{"compound": "(010) orthorhombic PdNiSi₂ surface", "space_group": "Pmn2₁", "system": "5.4 Å thick film", "method": "r²SCAN", "mean distance to the nearest neighbour [Å]": 2.326, "distance between the film's outermost nuclei [Å]": 4.261, "shortest distance between two atoms [Å]": 2.268}
{"compound": "Hf3S4Se2", "space_group": "C2/m", "system": "sheet, 1 layer", "method": "PBE+D3(BJ)", "mean distance to the nearest neighbour [Å]": 2.566, "height between the outermost atoms [Å]": 3.263, "lattice constant a [Å]": 3.658, "lattice constant b [Å]": 18.98}
{"compound": "dicalcium nitride", "system": "(11-20) film, thickness ~9 Å, Sr replacing the outermost Ca atoms", "method": "PBEsol", "mean distance to the nearest neighbour [Å]": 2.306, "height between the outermost atoms [Å]": 7.410, "distance from a replaced site to the nearest atom of the rest of the film [Å]": 2.305}
{"compound": "In2SeS", "space_group": "R3m", "system": "sheet, 2 layers", "method": "PBE+D3(BJ)", "mean distance to the nearest neighbour [Å]": 2.598, "height between the outermost atoms [Å]": 13.47, "mean spacing of the layers [Å]": 8.188}
{"compound": "Au2InGa2", "system": "(0001) film, about 13 Å thick (on the ordered crystal's own axes), with Al for the outermost Ga", "method": "PBEsol", "mean distance to the nearest neighbour [Å]": 2.612, "height between the outermost atoms [Å]": 10.58, "distance from a replaced site to the nearest atom of the rest of the film [Å]": 2.517}
{"compound": "(11-20) rhombohedral Na₄TlCl₄Br surface", "space_group": "R-3m", "system": "6.1 Å thick film", "method": "PBEsol", "mean distance to the nearest neighbour [Å]": 2.805, "distance between the film's outermost nuclei [Å]": 4.444, "shortest distance between two atoms [Å]": 2.737}
{"compound": "(100) tetragonal sodium orthovanadate surface", "space_group": "I-42m", "system": "7.5 Å thick film", "method": "PBEsol", "mean distance to the nearest neighbour [Å]": 1.893, "distance between the film's outermost nuclei [Å]": 6.998, "shortest distance between two atoms [Å]": 1.691}
{"compound": "(010) orthorhombic Pt₅NiSi₃ surface", "space_group": "Amm2", "system": "16.9 Å thick film", "method": "PBEsol", "mean distance to the nearest neighbour [Å]": 2.385, "distance between the film's outermost nuclei [Å]": 15.23, "shortest distance between two atoms [Å]": 2.286}